Within r2SCAN+SOC, C8Hf2Nb5Sc [Cmmm, #65] (distant dopant pair) is found to have a density of states N(E) averaged over approximately EF ± 0.4 eV of 0.281 states/eV per atom. Within PBEsol, Al3InMo2Sc [Fmm2, #42] is found to have a volume per atom of 17 Å³/atom. MgS3Y2 [I4/mmm, #139] was studied in r2SCAN, where its volume per atom equals 20 Å³/atom. The (11-20) face of Al3GaInP5 [R3m, #160] (slab thickness = 5.9 Å) was studied in r2SCAN, where its average nearest-neighbor distance ⟨dNN⟩ equals 2.352 Å, its film thickness measured between the outermost atomic centers equals 4.668 Å and its shortest interatomic distance equals 2.306 Å.